PBEsol+D3(BJ) run on strontianite (CO3Sr), (001) surface plane, thickness t = 8.4 Å (remark: doubtful: it includes the strain energy of another functional's geometry) finished: surface energy = 0.98 J/m²
PET-OMat-S (machine-learned potential) run on TaW (space group Cmmm, No. 65), (100) surface plane, thickness t = 4.8 Å finished: surface energy = 3.19 J/m²
DFT (PBEsol) run on fluorite SrF2 (space group Fm-3m), (110) surface, 12.0 Å film (remark: doubtful: it includes the strain energy of another functional's geometry) finished: surface energy = 0.57 J/m² [expt.: SrF2 (fluorite, Fm-3m): surface energy 0.26 J/m² (controlled cleavage)]
PBE+D3(BJ) run on thortveitite-type As2Mg2O7, (110) surface plane, thickness t = 15.5 Å (remark: doubtful: it includes the strain energy of another functional's geometry) finished: surface energy = 0.77 J/m²